compound	system	method	remark	energy relative to the start at s = 2.94 Å [meV per 5-atom cell]	energy relative to the start at s = 3.35 Å [meV per 5-atom cell]	energy relative to the start at s = 3.76 Å [meV per 5-atom cell]	energy relative to the start at s = 4.29 Å [meV per 5-atom cell]	energy relative to the start at s = 4.71 Å [meV per 5-atom cell]	energy relative to the start at s = 5.22 Å [meV per 5-atom cell]
α-In2Se3-like monolayer In2S3	at -1% biaxial strain, uniform polarization reversal at fixed lattice, starting with the fourfold metal below and sixfold above, s is the path length over all atoms	r²SCAN+rVV10	not checked against measurements	-54.6	-53.2	-24.0	12.4	17.2	5.8